## tetragonal TbMn2B2 in I4/mmm
DFT-PBEsol results
remark: not the ground state
volume: 11 Å³/atom

## trigonal In3NAs2 in P3m1, uniaxially strained by -3% along [0001]
DFT-PBEsol results
volume: 23 Å³/atom

## trigonal TiNbGaC in P-3m1
DFT (LDA) results
volume: 13 Å³/atom

## orthorhombic Rh2PtCuAl4 in C222
DFT (LDA) results
volume: 13 Å³/atom